First-principles data

- monoclinic Mg4NbS4O in Cm, monoclinic: DFT (r2SCAN) (remark: doubtful: the cell and its end members may not have kept one structure) ΔE_mix vs. I4/m Mg4NbO5 and I4/m Mg4NbS5 90.11 meV per atom
- cubic WO2 in Fm-3m, cubic: GAM density of states within about 0.2 eV of the Fermi energy 1.740 states/eV per atom, mean Fermi speed 1.671 10⁵ m/s